The reaction O-AlCl2* + H → O-AlCl* + HCl (ligand's removal by a hydrogen atom; following O-H* + AlCl3 → O-AlCl2* + HCl; the grafted Al is bonded to one O and one OH of the surface) on α-cristobalite SiO2(101) with 4.9 single silanols per nm² (1.63 nm² cell) was studied in r²SCAN+rVV10, where its zero-point vibrational energy (ZPVE) correction to the barrier height, measured from the adsorbed state equals 0.06 eV, its ΔZPE of the transition state relative to the separated reactants equals 0.09 eV, its zero-point vibrational energy (ZPVE) correction to the adsorption energy of the reactant before it reacts equals 0.03 eV and its ZPE correction to the reaction energy, separated reactants → separated products equals 0.12 eV.
Within r²SCAN+rVV10, the reaction SiH2Cl2(g) → SiH2Cl* + Cl* (dissociative adsorption) at the two atoms of one dimer (bare Si and bare Si) on otherwise hydrogen-terminated silicon (001)-(2×1) with one tin atom in the nearest equivalent top site not bonded to the reaction site (2.36 nm² cell) is found to have a zero-point vibrational energy (ZPVE) correction to the barrier height, measured from the adsorbed state of -0.01 eV, a ΔZPE of the transition state relative to the separated reactants of 0.00 eV, a zero-point vibrational energy (ZPVE) correction to the adsorption energy of the reactant before it reacts of 0.01 eV and a ZPE(product) − ZPE(separated reactants) of 0.02 eV.
Within r²SCAN+rVV10, the etch step CH3Cl(g) → CH3 (on 1 Si) + Cl (on 1 Si) (CH3Cl breaking its C-Cl bond) on clean Si(100)-p(2×2) with buckled dimers (1.18 nm² cell) is found to have a ΔZPE of activation from the adsorbed state of -0.04 eV, a zero-point correction to the apparent activation barrier, measured from the separated reactants of 0.00 eV, a ΔZPE_ads (before reaction) of 0.04 eV and a ZPVE correction to ΔE_rxn (product relative to separated reactants) of 0.00 eV.
Within r²SCAN+rVV10, the reaction O-H* + Ir(acac)3 → O-Ir(acac)2* + Hacac (first ligand exchange) on hydroxylated (-111) surface of monoclinic HfO2, bearing 2.3 terminal and 2.3 bridging OH groups per square nanometre (1.31 nm² cell) (remark: crowded by its periodic images) is found to have a zero-point vibrational energy (ZPVE) correction to the barrier height, measured from the adsorbed state of -0.01 eV.
The etch step (*N)2(*NH)Si(OH) + H2O(g) → (*N)(*NH)Si(OH)2 + *NH (H2O breaking the Si-N back bond (to *N)) on OH/NH-terminated β-Si3N4(0001) (6.0 OH/nm², 6.0 NH/nm²) (1.50 nm² cell) was studied in r²SCAN+rVV10 (remark: the surface is metastable, as it has a lower form), where its ZPE correction to E_a (adsorbed state → TS) equals -0.06 eV, its ZPE(TS) − ZPE(separated reactants) equals 0.03 eV, its zero-point vibrational energy (ZPVE) correction to the pre-reaction adsorption energy equals 0.1 eV and its ZPE correction to ΔE_rxn (product relative to separated reactants) equals 0.12 eV.
Within r²SCAN+rVV10, the reaction AlCl3(g) → AlCl2* + Cl* (dissociative adsorption; AlCl2 goes to the N atom and Cl to the Ga atom) at two top atoms that surface each other across a trough (bare Ga and bare N) on clean (10-10) surface of GaN (1.32 nm² cell) is found to have a zero-point vibrational energy (ZPVE) correction to the barrier height, measured from the adsorbed state of -0.01 eV, a ΔZPE of the transition state relative to the separated reactants of 0.03 eV, a zero-point vibrational energy (ZPVE) correction to the adsorption energy of the reactant before it reacts of 0.04 eV and a ZPE(product) − ZPE(separated reactants) of 0.02 eV.
The ligand transfer O* + SOCl2 → O-SOCl* + Cl*, which hands Cl to a top In atom (originally bonded to 5 O) on clean In2O3(111) surface of the bixbyite phase (1.78 nm² cell) was studied in r²SCAN+rVV10, where its ΔZPE of activation from the adsorbed state equals -0.03 eV, its zero-point correction to the apparent activation barrier, measured from the separated reactants equals 0.00 eV and its ΔZPE_ads (before reaction) equals 0.02 eV.
Within r²SCAN+rVV10, the reaction O-ZnEt* + H2O → O-Zn(OH)* + C2H6 (co-reactant's ligand exchange; following O-H* + ZnEt2 → O-ZnEt* + C2H6; the grafted Zn is bonded to one O and one OH of the surface) on hydroxylated wurtzite ZnO(0001), with 5.6 bridging OH per nm² (1.08 nm² cell) (remark: the polar slab has an unscreened field) is found to have a zero-point vibrational energy (ZPVE) correction to the barrier height, measured from the adsorbed state of -0.13 eV, a ΔZPE of the transition state relative to the separated reactants of 0.02 eV, a zero-point vibrational energy (ZPVE) correction to the adsorption energy of the reactant before it reacts of 0.15 eV and a ZPE correction to the reaction energy, separated reactants → separated products of 0.13 eV.
The reaction Mg(C5H5)2(g) → MgC5H5* + C5H5* (dissociative adsorption; MgC5H5 goes to the Ga atom and C5H5 to the P atom) at two top atoms that surface each other across a trough (bare Ga and bare P) on clean (110) surface of GaP (1.25 nm² cell) was studied in r²SCAN+rVV10 (remark: the saddle covers only part of the step), where its zero-point vibrational energy (ZPVE) correction to the barrier height, measured from the adsorbed state equals -0.01 eV and its ΔZPE of the transition state relative to the separated reactants equals -0.01 eV.
The reaction NMe2* → NMe* + CH3* (ligand's decomposition on a metal; following HNMe2 → NMe2* + H) on bare Ru(0001) surface (1.01 nm² cell) was studied in r²SCAN+rVV10, where its zero-point vibrational energy correction to the barrier height equals -0.08 eV and its zero-point energy correction to the reaction energy equals -0.10 eV.
Within r²SCAN+rVV10, the ligand transfer F* + SiCl2(CH3)2 → Cl* + SiFCl(CH3)2, which hands Cl to a top In atom (originally bonded to 6 F) on (01-12) InF3 (1.17 nm² cell) is found to have a ΔZPE of activation from the adsorbed state of -0.01 eV, a zero-point correction to the apparent activation barrier, measured from the separated reactants of 0.00 eV, a ΔZPE_ads (before reaction) of 0.01 eV and a ZPE correction to the reaction energy (separated reactants → separated products) of 0.01 eV.
The reaction N-H* + Hf(NMe2)4 → N-Hf(NMe2)3* + HNMe2 (first ligand exchange) on AlN(10-10) passivated with NH2 on Al and H on N, one on each top-layer atom (0.93 nm² cell) was studied in r²SCAN+rVV10 (remark: crowded by its periodic images), where its zero-point vibrational energy (ZPVE) correction to the barrier height, measured from the adsorbed state equals -0.13 eV and its ΔZPE of the transition state relative to the separated reactants equals -0.10 eV.